DFT results

## the intermediate in the aqueous cleavage of the Si-O bond of Si(CH3)3-OSi(OH)3 (a cluster model of a silylated oxide or low-k film) by HF2⁻, 3 further explicit waters, etchant at 1 mol/L, associative path; at this point: adduct
B3LYP-D4/C-PCM results
Si–O distance to the leaving group: 1.983 Å
Si-F bond length (entering group): 1.806 Å
angle of the new bond relative to the bond to the leaving group: 178 °

## P at the Σ3 (112)[1-10] symmetric tilt grain boundary in fcc Ir, interstitial, 2.76 solute atoms per nm²
r2SCAN results
minimum P–Ir separation: 2.22 Å
Bader charge of the P solute: 0.35 e
normal expansion relative to the clean grain boundary: 0.27 Å

## amorphous indium gallium oxide with an atomic In:Ga ratio of 1:1, O atom (neighbours Ga at 1.85 Å (which has 4 O), Ga at 1.89 Å (4 O), In at 2.06 Å (4 O); 2.78 Å from the defect) at an O vacancy (charge +1; the missing O was bonded to 2 In and 1 Ga; nearest metals Ga at 2.0 Å, In at 2.1 Å, In at 2.2 Å, Ga at 3.7 Å and In at 3.7 Å)
r2SCAN results
remark: a learned potential made the glass; this form is never the stable one in HSE06
s-projected atomic spin population (PAW sphere): 0.006 electrons
p spin population ρp inside the atom's PAW sphere: 0.038 electrons

## amorphous indium zinc oxide with an atomic In:Zn ratio of 1:1, In atom (bonded to 5 O; to 6 O without the defect; 2.73 Å from the defect) at an O vacancy (charge +2; the missing O was bonded to 4 In; nearest metals In at 1.8 Å, In at 2.3 Å, In at 2.7 Å, In at 2.7 Å and In at 3.4 Å)
r2SCAN results
remark: not checked against measurements; a learned potential made the glass; the structure isn't a minimum in HSE06; includes a lasting rearrangement of the glass; without the cell's charged background, about 0.2 eV higher per unit of positive charge; with the core hole its sign may differ
In 1s binding energy shift in the initial-state approximation, relative to the In mean in the pristine film: 0.62 eV
In 1s BE shift (initial state only, same atom, defective minus pristine): -0.06 eV

## (La, F) co-doped rutile TiO2 with 1 La replacing Ti and 1 F replacing O in 16 formula units, Cm symmetry, lowest in energy of the configurations tested, zero-stress cell, axes as in ideal rutile (a ≤ b), single domain at constant strain and 0 K
LDA results
remark: the same calculation in r2SCAN+rVV10 missed its lab check; the rutile cell is partly reconstructed; the rutile cell can't hold a distortion that may lower it; the cell is polar, so this may be a frozen ferroelectric's response; undoped rutile TiO2 comes out much too soft
orientationally averaged static dielectric constant: 148
εa(0): 111
static εr along b: 114
static permittivity εc: 221

## SiCl2F2 adsorbate on CoSi2(111), Si-terminated
r²SCAN+rVV10//rev-vdW-DF2 results
remark: the same calculation in rev-vdW-DF2 missed its lab check
adsorbate binding energy (negative = attractive): -0.35 eV
E_form using HF, SiH4, HCl and H2 gases as references: -4.76 eV

## dissociation C2H4N4 ⇌ C2H3N4⁻ + H⁺ in water, ligand, in any protonation state: 3-amino-1,2,4-triazole
PBE0-D3(BJ)/SMD//B3LYP-D4 with no outer waters and a literature proton hydration energy results
remark: the same calculation in ωB97M-V/SMD missed its lab check; the method's mean absolute error on like measurements is 3.8 log units
acid dissociation constant (pKa) at 25 °C: 17.8

## Si(100)-(2×1), with one F on each dimer atom, etch step (*Si)2(*SiF)SiF + HF(g) → (*Si)2SiF2 + *SiHF (HF breaking the Si-Si dimer bond), 1.18 nm² cell
transition-state theory on HSE06-D3(BJ)//r²SCAN+rVV10 results
remark: r2SCAN+rVV10 missed its lab check on barriers
log10 of the pseudo-first-order rate constant in s⁻¹ per free site, from the gas at 1 Torr and 25 °C: -17.9
log10 of the pseudo-first-order rate constant in s⁻¹ per free site, from the gas at 1 Torr and 250 °C: -8.8
log10 of the pseudo-first-order rate constant in s⁻¹ per free site, from the gas at 1 Torr and 600 °C: -3.9
log10(k/s⁻¹) from the adsorbed state at 25 °C: -11.4
log10(k/s⁻¹) from the adsorbed state at 250 °C: -1.1

## amorphous HfO2 on single-layer WSe2, Hf atom (bonded to 7 O at 1.98 to 2.34 Å; 2.0 Å from the defect's centre; 2.9 Å into the amorphous HfO2 from the interface) at an O dangling bond (backed by two Hf) (charge -1; 1.6 Å into the amorphous HfO2 from the interface) in a stack
PBEsol ΔSCF on HSE06+D3(BJ) geometries results
remark: atoms' shifts narrowly missed their lab check; one small model of the interface; the frozen core made Hf's shifts 21% too large in test molecules
ΔEB(Hf 4f) referenced to the average line position inside the a-HfO2 layer without the defect: 0.06 eV
initial-state contribution to the Hf 4f core-level shift relative to the mean line position inside defect-free amorphous HfO2: 0.10 eV
Hf 4f CLS, screening part (ref. mean line inside defect-free a-HfO2): -0.04 eV

## α-quartz SiO2, Mg–F complex (MgSi–FO), charge 0, spin 1/2, about C1 symmetry, nucleus: O with 1 Si at 1.56 Å and 1 Mg at 1.82 Å, 3.16 Å from the atom with the most spin
r²SCAN on HSE06 geometries results
remark: HSE06, which gave the structure, may spread the hole too far
¹⁷O nuclear quadrupole coupling e²Qq/h: -1.90 MHz
N↑ − N↓ in the atom's Voronoi cell: 0.090 electrons

## gas-phase reaction CH2CHNH2 → C2H2 + NH3
PBE0-D3(BJ) results
remark: not checked against measurements
heat of reaction, ΔH, at 298 K: 165.3 kJ/mol
entropy of reaction at 298 K and 1 bar: 126 J/(mol K)

## layered hexagonal GaN co-doped with 25 cat% Zn and 25 cat% Zr, held flat, fully relaxed, single Ga24Zn12Zr12N48 SQS
r²SCAN+rVV10 results
Bader charge of Ga (average): 1.67 e
Bader charge of Zn (average): 1.12 e
Bader charge of Zr (average): 2.31 e
Bader charge of N (average): -1.70 e

## L12 Al3Sc Σ5 (210)[001] symmetric tilt boundary with Si replacing Sc, boundary loaded with 2.68 solute atoms per nm²
r2SCAN results
minimum Si–Al separation: 2.56 Å
minimum Si–Sc separation: 2.77 Å
normal expansion relative to the clean grain boundary: 0.06 Å

## vapor-phase elimination of atomic F from WOF4(AsH3) to give WOF3(AsH3)
PBE0-D3(BJ)//ωB97X-D3(BJ) results
remark: not checked against measurements
BDE(0 K): 5.02 eV

## a-In–Ga–Zn–O with cation ratio In:Ga:Zn = 1:1:2, O atom (bonded to 1 In, 1 Ga and 2 Zn; 3.25 Å from the defect) at an O vacancy (charge +2; the missing O was bonded to 1 Ga and 2 Zn; nearest metals Zn at 2.4 Å, Zn at 2.5 Å, Ga at 3.0 Å, Zn at 3.6 Å and Zn at 3.6 Å)
r2SCAN results
remark: not checked against measurements; a learned potential made the glass; without the cell's charged background, about 0.2 eV higher per unit of positive charge; with the core hole its sign may differ
O 1s binding energy shift in the initial-state approximation, relative to the O mean in the pristine film: 0.23 eV
O 1s BE shift (initial state only, same atom, defective minus pristine): 0.03 eV

## amorphous In-Ga-Zn oxide (In:Ga:Zn = 1:3:2), O atom (bonded to 1 In and 2 Ga at 1.83 to 2.26 Å), defect-free, quenched sample 7
HSE06 on r²SCAN geometries results
remark: such values missed their lab check; a learned potential made the glass
¹⁷O quadrupolar coupling constant C_Q: 5.82 MHz

## H interstitial near the m-ZrO2(001)/a-SiO2 interface, monoclinic ZrO2 region, 4.7 Å from interface 1, coordination changing from 1 O at q = +1 to 3 Zr at q = -1
HSE06 results
remark: one site in one model; a metastable level; the H stays a proton, with its electrons on the stack's own atoms; this method missed its lab check
vertical charge-transition level from 0 to +1, measured from the m-ZrO2 valence-band maximum: 3.97 eV
Franck-Condon shift in the final state of the 0 → +1 charge transition: 0.96 eV
mass-weighted displacement ΔQ between charge states +1 and 0: 2.2 amu^½ Å

## low-density non-crystalline InGaZnO4 (mass density 4.75 g/cm³), H atom (neighbours Ga at 1.58 Å (which has 3 O), Zn at 2.24 Å (3 O); nearest O at 2.81 and 2.92 Å) at an O vacancy holding one H (charge -1; as H on metal; the missing O was bonded to 1 Ga and 2 Zn; nearest metals Ga at 1.8 Å, Zn at 2.3 Å, Zn at 2.7 Å, In at 3.1 Å and Ga at 3.8 Å)
LAK on r²SCAN geometries results
remark: such values missed their lab check, which had only other elements; a learned potential made the glass; metals trap two of the electrons, and in HSE06 such forms are almost never as stable as charge +1
C_Q(²H): 0.074 MHz
quadrupolar asymmetry parameter ηQ: 0.07

## gas-phase reaction ZnH(OtBu) → Zn + tBuOH
PBE0-D3(BJ) results
remark: not checked against measurements
ΔrH(298 K): 23.8 kJ/mol
entropy of reaction at 298 K and 1 bar: 110 J/(mol K)

## wurtzite Al0.75Sc0.25N with Mg on 12.5% of the cation sites and compensating vacancies on 4.17% of the N sites, stress-free, one quasi-random Al30Sc12Mg6N46 cell, uniform polarization reversal through the layered hexagonal structure
PBEsol results
remark: the same calculation in r2SCAN+rVV10 missed its lab check; real films switch at far lower fields
homogeneous-switching coercive field from the path's steepest slope, forward: 9.3 MV/cm
theoretical intrinsic coercivity from the steepest slope of the polarization-reversal path, backward: 4.8 MV/cm

## gaseous AlH2(SH), name: dihydrido(sulfanyl)aluminium
ωB97M-V//ωB97X-D3(BJ) results
Al 3p contribution to the orbital occupied by the extra electron at the optimized anion geometry: 62 %
Al 3s contribution to the orbital occupied by the extra electron at the optimized anion geometry: 16 %
S 3p contribution to the orbital occupied by the extra electron at the optimized anion geometry: 9 %
H 1s contribution to the orbital occupied by the extra electron at the optimized anion geometry: 7 %
fraction of the relaxed anion's excess-electron orbital outside the occupied free-atom shells: 6 %
RMS orbital radius of the additional electron in the relaxed negative ion: 2.2 Å

## a-Y2Si2O7, reaction Y-O + H2O → Y-OH + H-O of one molecule with one Y-O bond, one 2.32 Å bond, chosen for its low-lying saddle point, between the attacked Y (bonded to 8 O) and the leaving O (bonded to 1 Si and 2 Y, at 100° and 163° to the bond)
r²SCAN+rVV10 results
remark: barely checked against measurements; a learned potential made the glass; other bonds change too; probably about 0.2 eV too low, to judge by coupled cluster on molecules; the search is unsure in glasses with a metal; the attacked bond doesn't fully break
ΔE‡ (relative to the separated gas molecule and glass): -1.12 eV
transition-state energy above the molecule's lowest state beside the bond: 0.62 eV

## elementary step SiH3N(CH3)2* + * → N(CH3)2* + SiH3* on W(110)
harmonic transition-state theory on optB88-vdW//rev-vdW-DF2 results
remark: the same calculation in rev-vdW-DF2 missed its lab check on barriers; it probably has a faster way to split
log10 of the forward rate constant in s⁻¹ at 200 °C: 8.9
log10 of the forward rate constant in s⁻¹ at 300 °C: 9.7
log10 of the forward rate constant in s⁻¹ at 400 °C: 10.3
log10 of the reverse reaction rate per site in s⁻¹ at unit coverages and 300 °C: 7.2
log10 of the fraction of gas-phase collisions with the surface that lead to reaction at 300 °C: 0.0

## C54 TiSi2(001) under a thin melt-quenched TiN layer, layer of 45 atoms per nm², mean of 2 samples, 157 Å² surface cell, with a the shortest axis and c the longest
r²SCAN + Boltzmann transport results
remark: this method missed its lab check on pure metals; a learned potential made the layer; the bare face reconstructs in this cell; so thin a layer can crystallize, which makes the result depend on the cell
diffuse scattering fraction 1 - p (0 for specular scattering): 0.734
surface-scattering contribution to the resistivity–thickness product per surface, thick-film limit, averaged over current directions: 12.05 μΩ cm nm
resistivity increase due to surface scattering times film thickness, per surface, for thick films carrying current along [100]: 13.18 μΩ cm nm
resistivity increase due to surface scattering times film thickness, per surface, for thick films carrying current along [010]: 10.91 μΩ cm nm